compound & space group & theory & remark & result \\
\hline
FeCoNi$_{3}$ & No. 160 & PET-OMat-S (machine-learned potential) & - & elastic stiffness c44 78.83 GPa; ν$_{H}$ 0.281; polycrystalline P-wave velocity 5.747 km s⁻¹; aggregate shear-wave velocity V$_{S}$ 3.174 km s⁻¹; θ$_{D}$ from the mean sound velocity 474.2 K \\
MoRh5Ga4 & P4/mmm & PET-OMAD-S (machine-learned potential) & - & elastic stiffness c44 107.3 GPa; ν$_{H}$ 0.322; polycrystalline P-wave velocity 5.398 km s⁻¹; aggregate shear-wave velocity V$_{S}$ 2.767 km s⁻¹; θ$_{D}$ from the mean sound velocity 387.1 K \\
Ga5AlN3As3 & P31m & PET-MAD-S 1.6 (machine-learned potential) & - & elastic stiffness c44 47.12 GPa; ν$_{H}$ 0.282; empirically predicted hardness H$_{V}$ 7.917 GPa; polycrystalline P-wave velocity 5.657 km s⁻¹; aggregate shear-wave velocity V$_{S}$ 3.117 km s⁻¹; θ$_{D}$ from the mean sound velocity 406.5 K \\
MnNbO4 & I-4m2 & PET-OMat-S (machine-learned potential) & doubtful: it relaxed to a cell whose proportions differ from the given one's by over 8% & elastic stiffness c44 28.31 GPa; ν$_{H}$ 0.363; polycrystalline P-wave velocity 6.899 km s⁻¹; aggregate shear-wave velocity V$_{S}$ 3.203 km s⁻¹; θ$_{D}$ from the mean sound velocity 457.0 K \\
ordered CuS$_{0.5}$Te$_{0.5}$ & No. 122 & PET-OMAD-S (machine-learned potential) & - & elastic stiffness c44 8.03 GPa; ν$_{H}$ 0.461 \\
TaW2Mo2 & R-3m & PET-OMat-S (machine-learned potential) & - & elastic stiffness c44 115.2 GPa; ν$_{H}$ 0.321; polycrystalline P-wave velocity 5.133 km s⁻¹; aggregate shear-wave velocity V$_{S}$ 2.635 km s⁻¹; θ$_{D}$ from the mean sound velocity 346.0 K \\
Ba$_{2}$MgSn$_{6}$ & No. 164 & GGA-PBEsol & - & elastic stiffness c44 19.90 GPa; ν$_{H}$ 0.321; polycrystalline P-wave velocity 3.202 km s⁻¹; aggregate shear-wave velocity V$_{S}$ 1.645 km s⁻¹; θ$_{D}$ from the mean sound velocity 178.1 K \\
Hf$_{6}$Zn$_{7}$ & No. 166 & SevenNet-0 (machine-learned potential) & - & elastic stiffness c44 24.01 GPa; ν$_{H}$ 0.379; polycrystalline P-wave velocity 3.437 km s⁻¹; aggregate shear-wave velocity V$_{S}$ 1.519 km s⁻¹; θ$_{D}$ from the mean sound velocity 196.9 K \\
CaPdAlSi$_{2}$ & No. 119 & MACE-MPA-0 (machine-learned potential) & - & elastic stiffness c44 39.31 GPa; ν$_{H}$ 0.306; polycrystalline P-wave velocity 5.984 km s⁻¹; aggregate shear-wave velocity V$_{S}$ 3.164 km s⁻¹; θ$_{D}$ from the mean sound velocity 404.9 K \\
Fr$_{2}$KCl$_{3}$ & No. 164 & GGA-PBEsol & - & elastic stiffness c44 11.84 GPa; ν$_{H}$ 0.302; polycrystalline P-wave velocity 2.398 km s⁻¹; aggregate shear-wave velocity V$_{S}$ 1.276 km s⁻¹; θ$_{D}$ from the mean sound velocity 125.4 K \\
Ru2ZnO6 & P42/mnm & MACE-MPA-0 (machine-learned potential) & - & elastic stiffness c44 64.34 GPa; ν$_{H}$ 0.346 \\
Pt5Cu7 & P3m1 & PET-OMat-S (machine-learned potential) & - & elastic stiffness c44 49.84 GPa; ν$_{H}$ 0.329 \\
RhNi$_{4}$ & No. 87 & MACE-MPA-0 (machine-learned potential) & - & elastic stiffness c44 129.0 GPa; ν$_{H}$ 0.308; polycrystalline P-wave velocity 5.949 km s⁻¹; aggregate shear-wave velocity V$_{S}$ 3.131 km s⁻¹; θ$_{D}$ from the mean sound velocity 458.9 K \\
Ni$_{2}$AgSn$_{4}$ & No. 166 & PET-OMat-S (machine-learned potential) & - & elastic stiffness c44 33.52 GPa; ν$_{H}$ 0.312; polycrystalline P-wave velocity 3.792 km s⁻¹; aggregate shear-wave velocity V$_{S}$ 1.981 km s⁻¹; θ$_{D}$ from the mean sound velocity 241.0 K \\
ScZrN$_{2}$ & No. 166 & PET-OMAD-S (machine-learned potential) & - & elastic stiffness c44 176.3 GPa; ν$_{H}$ 0.207; polycrystalline P-wave velocity 8.588 km s⁻¹; aggregate shear-wave velocity V$_{S}$ 5.220 km s⁻¹; θ$_{D}$ from the mean sound velocity 761.9 K \\
AgCuAl & No. 107 & MACE-MPA-0 (machine-learned potential) & - & elastic stiffness c44 63.01 GPa; ν$_{H}$ 0.394 \\
VPdAu & No. 107 & MACE-MPA-0 (machine-learned potential) & - & elastic stiffness c44 72.75 GPa; ν$_{H}$ 0.334; polycrystalline P-wave velocity 4.051 km s⁻¹; aggregate shear-wave velocity V$_{S}$ 2.023 km s⁻¹; θ$_{D}$ from the mean sound velocity 270.6 K \\
TiMo$_{3}$Ga$_{2}$C$_{2}$ & No. 156 & PET-MAD-S 1.6 (machine-learned potential) & - & elastic stiffness c44 110.3 GPa; ν$_{H}$ 0.287; polycrystalline P-wave velocity 5.845 km s⁻¹; aggregate shear-wave velocity V$_{S}$ 3.193 km s⁻¹; θ$_{D}$ from the mean sound velocity 447.3 K \\
Pd$_{7}$InGe$_{2}$ & No. 139 & PET-OMAD-S (machine-learned potential) & - & elastic stiffness c44 55.10 GPa; ν$_{H}$ 0.355; polycrystalline P-wave velocity 4.627 km s⁻¹; aggregate shear-wave velocity V$_{S}$ 2.196 km s⁻¹; θ$_{D}$ from the mean sound velocity 292.9 K \\
Co$_{4}$Ni$_{3}$ & No. 176 & MEAM (force field) & - & elastic stiffness c44 80.87 GPa; ν$_{H}$ 0.310; polycrystalline P-wave velocity 6.037 km s⁻¹; aggregate shear-wave velocity V$_{S}$ 3.168 km s⁻¹; θ$_{D}$ from the mean sound velocity 474.2 K \\
Co$_{2}$AgCu$_{3}$ & No. 156 & PET-OMat-S (machine-learned potential) & - & elastic stiffness c44 36.03 GPa; ν$_{H}$ 0.348 \\
Ba$_{7}$Sr$_{4}$Ca & No. 164 & PET-MAD-S 1.6 (machine-learned potential) & - & elastic stiffness c44 3.71 GPa; ν$_{H}$ 0.301; polycrystalline P-wave velocity 2.028 km s⁻¹; aggregate shear-wave velocity V$_{S}$ 1.081 km s⁻¹; θ$_{D}$ from the mean sound velocity 92.53 K \\
Sr$_{2}$SH$_{2}$ & No. 164 & GGA-PBEsol & - & elastic stiffness c44 31.87 GPa; ν$_{H}$ 0.238; polycrystalline P-wave velocity 4.942 km s⁻¹; aggregate shear-wave velocity V$_{S}$ 2.899 km s⁻¹; θ$_{D}$ from the mean sound velocity 350.0 K \\
CdHg$_{4}$SSe$_{4}$ & No. 119 & GGA-PBEsol & - & elastic stiffness c44 21.88 GPa; ν$_{H}$ 0.374; polycrystalline P-wave velocity 3.113 km s⁻¹; aggregate shear-wave velocity V$_{S}$ 1.397 km s⁻¹; θ$_{D}$ from the mean sound velocity 154.5 K \\
WRh$_{3}$ & No. 221 & GGA-PBEsol & - & elastic stiffness c44 209.4 GPa; ν$_{H}$ 0.266; polycrystalline P-wave velocity 6.145 km s⁻¹; aggregate shear-wave velocity V$_{S}$ 3.470 km s⁻¹; θ$_{D}$ from the mean sound velocity 477.9 K \\
Au$_{5}$Ag$_{4}$Al & No. 123 & PET-MAD-S 1.6 (machine-learned potential) & - & elastic stiffness c44 41.14 GPa; ν$_{H}$ 0.390; polycrystalline P-wave velocity 3.155 km s⁻¹; aggregate shear-wave velocity V$_{S}$ 1.341 km s⁻¹; θ$_{D}$ from the mean sound velocity 174.7 K \\
Sc$_{4}$HfNi$_{5}$ & No. 123 & MACE-MPA-0 (machine-learned potential) & - & elastic stiffness c44 41.21 GPa; ν$_{H}$ 0.317; polycrystalline P-wave velocity 5.038 km s⁻¹; aggregate shear-wave velocity V$_{S}$ 2.610 km s⁻¹; θ$_{D}$ from the mean sound velocity 344.3 K \\
Fr$_{4}$K$_{2}$I$_{5}$Cl & No. 164 & r²SCAN & - & elastic stiffness c44 9.39 GPa; ΔE$_{mix}$ vs. P$\bar{3}$m1 Fr$_{2}$KI$_{3}$ and P$\bar{3}$m1 Fr$_{2}$KCl$_{3}$ 13.30 meV/atom; ν$_{H}$ 0.320; polycrystalline P-wave velocity 1.935 km s⁻¹; aggregate shear-wave velocity V$_{S}$ 0.995 km s⁻¹; θ$_{D}$ from the mean sound velocity 88.39 K \\
ordered In$_{0.5}$Al$_{0.5}$Se & No. 160 & r²SCAN & - & elastic stiffness c44 23.71 GPa; ν$_{H}$ 0.256; polycrystalline P-wave velocity 4.027 km s⁻¹; aggregate shear-wave velocity V$_{S}$ 2.307 km s⁻¹; θ$_{D}$ from the mean sound velocity 267.0 K \\
Pd2AuZn & P4/mmm & SevenNet-l3i5 (machine-learned potential) & - & elastic stiffness c44 65.60 GPa; ν$_{H}$ 0.371; polycrystalline P-wave velocity 4.019 km s⁻¹; aggregate shear-wave velocity V$_{S}$ 1.822 km s⁻¹; θ$_{D}$ from the mean sound velocity 244.5 K \\
Rh$_{4}$Ag$_{5}$ & No. 139 & PET-OMAD-S (machine-learned potential) & - & elastic stiffness c44 60.55 GPa; maximum phonon frequency at Γ (simulation cell) 193.6 cm⁻¹; ν$_{H}$ 0.364; polycrystalline P-wave velocity 4.373 km s⁻¹; aggregate shear-wave velocity V$_{S}$ 2.021 km s⁻¹; θ$_{D}$ from the mean sound velocity 273.9 K \\
Y$_{3}$MnAl$_{3}$Si$_{2}$ & No. 189 & r²SCAN & not the ground state; doubtful & elastic stiffness c44 96.88 GPa; orbital moment m$_{orb}$ of the most strongly magnetic element 0.007 Bohr magnetons; ν$_{H}$ 0.183; polycrystalline P-wave velocity 6.537 km s⁻¹; aggregate shear-wave velocity V$_{S}$ 4.072 km s⁻¹; θ$_{D}$ from the mean sound velocity 497.9 K \\